{"formula": "F4InO2V", "sg": "P2_1/m, No. 11", "xc": "r2SCAN+rVV10", "volume [Å^3/atom]": 15}
{"formula": "AlO3Pm", "sg": "P6_3/mmc, No. 194", "xc": "DFT (r2SCAN)", "enthalpy of formation [eV atom⁻¹]": -3.4}
{"formula": "O3PtSr2", "sg": "Imm2, No. 44", "case": "(010) slab", "xc": "r2SCAN+rVV10", "E_surf [J/m^2]": 0.9}
{"formula": "IrB2", "sg": "Pmmn", "xc": "DFT (r2SCAN)", "bulk elastic modulus [GPa]": 290}
{"formula": "carborundum (SiC)", "sg": "P4_2/mnm, No. 136", "xc": "hybrid DFT (HSE06)", "net magnetization [μB per atom]": 0.0}
{"formula": "CaO8V3", "sg": "C2/m, No. 12", "xc": "hybrid DFT (HSE06)", "remark": "the magnetic order is undecided", "net magnetization [μB per atom]": 0.1}
{"formula": "Mo2N7Ti6", "sg": "P4/mmm, No. 123", "xc": "DFT (r2SCAN)", "net magnetization [μB per atom]": 0.0}
{"formula": "HfZrO4", "sg": "P-1", "case": "(-111) surface", "xc": "DFT (r2SCAN)", "adsorption energy of intact H2 (r²SCAN) [eV]": -0.14}
{"formula": "B2CHgKN", "sg": "Cm, No. 8", "xc": "r2SCAN+rVV10", "enthalpy of formation [eV atom⁻¹]": -0.5}
{"formula": "Cs2O3Pb2", "sg": "Cmcm, No. 63", "xc": "hybrid DFT (HSE06)", "calculated E_gap [eV]": 2.5}
{"formula": "Ca3Ge3O12Tm2", "sg": "Ia-3d, No. 230", "xc": "hybrid DFT (HSE06)", "remark": "4f levels left out", "calculated smallest direct gap [eV]": 5.28}
{"formula": "BiPbPt", "sg": "F-43m, No. 216", "xc": "r2SCAN+rVV10", "net magnetization [μB per atom]": 0.0}
{"formula": "Ag2In2TeSe3", "sg": "C2", "xc": "r2SCANh", "net magnetization [μB per atom]": 0.0}
{"formula": "Sm2ScSi2", "sg": "P4/mbm", "xc": "DFT (r2SCAN)", "bulk elastic modulus [GPa]": 83}
{"formula": "Ca3MgSnTe5", "sg": "R-3m, No. 166", "xc": "DFT (r2SCAN)", "net magnetization [μB per atom]": 0.0}
{"formula": "P2SiSr", "sg": "P4_12_12, No. 92", "xc": "hybrid DFT (HSE06)", "calculated E_gap [eV]": 1.7}
{"formula": "AsMo3", "sg": "I-42m, No. 121", "case": "(110) slab", "xc": "DFT (r2SCAN)", "E_surf [J/m^2]": 1.1}
{"formula": "MoSeTe", "sg": "P-6m2, No. 187", "xc": "r2SCAN+rVV10", "rigidity modulus [GPa]": 33, "Young's modulus [GPa]": 79}
{"formula": "SrYPd6B", "sg": "F-43m", "case": "(110) surface", "xc": "DFT (r2SCAN)", "work function Φ [eV]": 3.7}
{"formula": "Ge4Zr5", "sg": "R3, No. 146", "xc": "DFT (r2SCAN)", "volume [Å^3/atom]": 20}
{"formula": "Na6WSiS8", "sg": "I-4", "case": "(100) surface", "xc": "DFT (r2SCAN)", "E_surf [J/m^2]": 0.3}
{"formula": "CrGdS24Sc22Te12", "sg": "Pmm2, No. 25", "case": "(011) slab", "xc": "r2SCAN+rVV10", "remark": "may be polar", "E_surf [J/m^2]": 0.7}
{"formula": "BiCuK2", "sg": "Cmcm, No. 63", "case": "(310) slab", "xc": "DFT (r2SCAN)", "E_surf [J/m^2]": 0.2}
{"formula": "Al7O9", "sg": "P21/m", "xc": "DFT (r2SCAN)", "volume [Å^3/atom]": 10}
{"formula": "Ni5Sc4Si", "sg": "P4/m, No. 83", "xc": "DFT (r2SCAN)", "net magnetization [μB per atom]": 0.0}
{"formula": "S2SiTa4", "sg": "I4/mcm, No. 140", "xc": "DFT (r2SCAN)", "density [g/cm^3]": 11.69, "decomposition energy (negative if stable) [meV/atom]": 459, "cohesive energy per atom [eV atom⁻¹]": 6.42, "DOS at the Fermi level [per eV per atom]": 0.36}
{"formula": "Pt4Sn5", "sg": "P6_3/mmc, No. 194", "xc": "BEEF-vdW", "density [g/cm^3]": 11.41, "decomposition energy (negative if stable) [meV/atom]": 14, "DOS at the Fermi level [per eV per atom]": 0.36}
{"formula": "gallium monosulfide (GaS)", "sg": "P-62c, No. 190", "case": "(0001) slab", "xc": "r2SCAN+rVV10", "E_surf [J/m^2]": 0.1}
{"formula": "Li2CO3·H2O", "sg": "P2_1/c, No. 14", "xc": "r2SCAN+rVV10", "density [g/cm^3]": 2.04, "decomposition energy (negative if stable) [meV/atom]": 14, "cohesive energy per atom [eV atom⁻¹]": 4.71}
{"formula": "CdS2Sn", "sg": "R-3m, No. 166", "xc": "r2SCAN+rVV10", "calculated smallest direct gap [eV]": 0.92}
{"formula": "CuGaTeS", "sg": "Cc", "xc": "hybrid DFT (HSE06)", "calculated smallest direct gap [eV]": 1.65, "calculated Eg^SOC [eV]": 1.57, "density [g/cm^3]": 5.30, "decomposition energy (negative if stable) [meV/atom]": 39}
{"formula": "Mg2Mo3O8", "sg": "P6_3mc, No. 186", "xc": "r2SCAN+rVV10", "rigidity modulus [GPa]": 84, "Young's modulus [GPa]": 219}